{"compound": "CuGe2As3", "space_group": "Cc", "system": "(101) face", "method": "DFT-r2SCAN", "remark": "on the second side of (101), with the saddle 0.16 eV below the gas", "DFT-r2SCAN reaction barrier for H2O dissociation starting from the free molecule and clean surface [eV]": 0.00}
{"compound": "Sn2Cu5S7", "space_group": "C2", "system": "(421) face", "method": "DFT-r2SCAN", "remark": "on the first side of (421), with the saddle 0.76 eV below the gas", "DFT-r2SCAN reaction barrier for H2O dissociation starting from the free molecule and clean surface [eV]": 0.00}
{"compound": "SnZr2N", "space_group": "P63/mmc", "system": "(10-10) face", "method": "DFT-r2SCAN", "remark": "on (10−10), with the saddle 0.24 eV below the gas", "DFT-r2SCAN reaction barrier for H2O dissociation starting from the free molecule and clean surface [eV]": 0.00}
{"compound": "iron monoaluminide (FeAl)", "space_group": "P4/mmm", "system": "(101) face", "method": "DFT-r2SCAN", "remark": "on (101), O next to Al, H to Al and Fe", "DFT-r2SCAN reaction barrier for H2O dissociation starting from the free molecule and clean surface [eV]": 0.20, "ΔE‡_diss(H2O*, r²SCAN) [eV]": 0.54, "E_TS for H2O dissociation in r2SCAN [eV]": 0.202}
{"compound": "W2VB4", "space_group": "Immm", "system": "(112) face", "method": "DFT-r2SCAN", "remark": "on (112), with the saddle 0.04 eV below the gas", "DFT-r2SCAN reaction barrier for H2O dissociation starting from the free molecule and clean surface [eV]": 0.00}
{"compound": "ZnTi3N", "space_group": "Cmcm", "system": "(010) face", "method": "DFT-r2SCAN", "remark": "on (010), with the saddle 0.85 eV below the gas", "DFT-r2SCAN reaction barrier for H2O dissociation starting from the free molecule and clean surface [eV]": 0.00}
{"compound": "SrSb2", "space_group": "P21/m", "system": "(10-2) face", "method": "DFT-r2SCAN", "remark": "on (10−2), with the saddle 0.48 eV below the gas", "DFT-r2SCAN reaction barrier for H2O dissociation starting from the free molecule and clean surface [eV]": 0.00}
{"compound": "Cu4TmLi", "space_group": "F-43m", "system": "(100) face", "method": "DFT-r2SCAN", "remark": "on (100), with the saddle 0.86 eV below the gas", "DFT-r2SCAN reaction barrier for H2O dissociation starting from the free molecule and clean surface [eV]": 0.00}
{"compound": "La3Mn4Sn4", "space_group": "Immm", "system": "(011) surface", "method": "DFT-r2SCAN", "remark": "on (011), with the saddle 0.41 eV below the gas", "DFT-r2SCAN reaction barrier for H2O dissociation starting from the free molecule and clean surface [eV]": 0.00}
{"compound": "WTiB", "space_group": "Cmcm", "system": "(010) face", "method": "DFT-r2SCAN", "remark": "on the Ti side of (010), with the saddle 0.70 eV below the gas", "DFT-r2SCAN reaction barrier for H2O dissociation starting from the free molecule and clean surface [eV]": 0.00}
{"compound": "Ti5HfC4", "space_group": "C2/m", "system": "(100) face", "method": "the study of a molecule's splitting in DFT (r2SCAN, on a path from the gas that only a learned potential relaxed)", "remark": "on (100)", "DFT-r2SCAN reaction barrier for H2O dissociation starting from the free molecule and clean surface [eV]": 0.00}
{"compound": "GaZn2Zr", "space_group": "P4/mmm", "system": "(111) face", "method": "DFT-r2SCAN", "remark": "on (111), with the saddle 0.23 eV below the gas", "DFT-r2SCAN reaction barrier for H2O dissociation starting from the free molecule and clean surface [eV]": 0.00}
{"compound": "MoTa2Ti3B4", "space_group": "Amm2", "system": "(001) face", "method": "DFT-r2SCAN", "remark": "on the first side of (001), with the saddle 1.42 eV below the gas", "DFT-r2SCAN reaction barrier for H2O dissociation starting from the free molecule and clean surface [eV]": 0.00}
{"compound": "Hf2ScSb", "space_group": "I-4", "system": "(110) face", "method": "DFT-r2SCAN", "remark": "on (110), with the saddle 1.02 eV below the gas", "DFT-r2SCAN reaction barrier for H2O dissociation starting from the free molecule and clean surface [eV]": 0.00}
{"compound": "Mn2Nb", "space_group": "P63/mmc", "system": "(10-10) face", "method": "DFT-r2SCAN", "remark": "on (10−10), with the saddle 0.52 eV below the gas", "DFT-r2SCAN reaction barrier for H2O dissociation starting from the free molecule and clean surface [eV]": 0.00}
{"compound": "CoWB", "space_group": "Pnma", "system": "(112) face", "method": "DFT-r2SCAN", "remark": "on (112), with the saddle 0.42 eV below the gas", "DFT-r2SCAN reaction barrier for H2O dissociation starting from the free molecule and clean surface [eV]": 0.00}
{"compound": "Pt5Mg2Ge", "space_group": "Cmmm", "system": "(221) face", "method": "DFT-r2SCAN", "remark": "on (221), with the saddle 0.03 eV below the gas", "DFT-r2SCAN reaction barrier for H2O dissociation starting from the free molecule and clean surface [eV]": 0.00}
{"compound": "Mn23B6", "space_group": "Fm-3m", "system": "(111) face", "method": "DFT-r2SCAN", "remark": "on the second side of (111), with the saddle 0.22 eV below the gas", "DFT-r2SCAN reaction barrier for H2O dissociation starting from the free molecule and clean surface [eV]": 0.00}
{"compound": "MoTaB", "space_group": "Cmcm", "system": "(111) face", "method": "DFT-r2SCAN", "remark": "on (111), with the saddle 0.47 eV below the gas", "DFT-r2SCAN reaction barrier for H2O dissociation starting from the free molecule and clean surface [eV]": 0.00}
{"compound": "Ta2Ti2C3", "space_group": "C2/m", "system": "(001) face", "method": "DFT-r2SCAN", "remark": "on (001), with the saddle 0.94 eV below the gas", "DFT-r2SCAN reaction barrier for H2O dissociation starting from the free molecule and clean surface [eV]": 0.00}
{"compound": "Ni2Mn", "space_group": "Cmmm", "system": "(311) face", "method": "DFT-r2SCAN", "remark": "on (311), O next to Mn, H to Mn and Ni", "DFT-r2SCAN reaction barrier for H2O dissociation starting from the free molecule and clean surface [eV]": 0.11, "ΔE‡_diss(H2O*, r²SCAN) [eV]": 0.66, "E_TS for H2O dissociation in r2SCAN [eV]": 0.108}
{"compound": "HoFe2Ge2", "space_group": "I4/mmm", "system": "(103) surface", "method": "DFT-r2SCAN", "remark": "on (103), with the saddle 0.14 eV below the gas", "DFT-r2SCAN reaction barrier for H2O dissociation starting from the free molecule and clean surface [eV]": 0.00}
{"compound": "cubic Laves phase W2Hf", "system": "(311) face", "method": "DFT-r2SCAN", "remark": "on (311), with the saddle 0.87 eV below the gas", "DFT-r2SCAN reaction barrier for H2O dissociation starting from the free molecule and clean surface [eV]": 0.00}
{"compound": "Ti3ZnN2", "space_group": "P63/mmc", "system": "(10-10) face", "method": "DFT-r2SCAN", "remark": "on (10−10), with the saddle 0.67 eV below the gas", "DFT-r2SCAN reaction barrier for H2O dissociation starting from the free molecule and clean surface [eV]": 0.00}
{"compound": "HfNbNi6", "space_group": "P-6m2", "system": "(0001) surface", "method": "DFT-r2SCAN", "remark": "on the HfNi3 side of (0001), with the saddle 0.62 eV below the gas", "DFT-r2SCAN reaction barrier for H2O dissociation starting from the free molecule and clean surface [eV]": 0.00}
{"compound": "TiGe", "space_group": "Pnma", "system": "(210) face", "method": "DFT-r2SCAN", "remark": "on (210), with the saddle 0.05 eV below the gas", "DFT-r2SCAN reaction barrier for H2O dissociation starting from the free molecule and clean surface [eV]": 0.00}
{"compound": "La2Ir3Pb5", "space_group": "Ibam", "system": "(101) surface", "method": "DFT-r2SCAN", "remark": "on (101), with the saddle 0.20 eV below the gas", "DFT-r2SCAN reaction barrier for H2O dissociation starting from the free molecule and clean surface [eV]": 0.00}
{"compound": "TcV8", "space_group": "R-3", "system": "(2-1-13) face", "method": "DFT-r2SCAN", "remark": "on (2−1−13), with the saddle 0.54 eV below the gas", "DFT-r2SCAN reaction barrier for H2O dissociation starting from the free molecule and clean surface [eV]": 0.00}
{"compound": "NbTiC2", "space_group": "R-3m", "system": "(01-18) face", "method": "DFT-r2SCAN", "remark": "on (01−18), with the saddle 0.12 eV below the gas", "DFT-r2SCAN reaction barrier for H2O dissociation starting from the free molecule and clean surface [eV]": 0.00}
{"compound": "TlNbTi2", "space_group": "Cmcm", "system": "(001) face", "method": "DFT-r2SCAN", "remark": "on (001), with the saddle 0.65 eV below the gas", "DFT-r2SCAN reaction barrier for H2O dissociation starting from the free molecule and clean surface [eV]": 0.00}
{"compound": "Sn6Co4Gd", "space_group": "I-42m", "system": "(001) face", "method": "DFT-r2SCAN", "remark": "on (001), with the saddle 0.29 eV below the gas", "DFT-r2SCAN reaction barrier for H2O dissociation starting from the free molecule and clean surface [eV]": 0.00}
{"compound": "Nb3C", "space_group": "Pmmn", "system": "(010) surface", "method": "DFT-r2SCAN", "remark": "on (010), with the saddle 0.98 eV below the gas", "DFT-r2SCAN reaction barrier for H2O dissociation starting from the free molecule and clean surface [eV]": 0.00}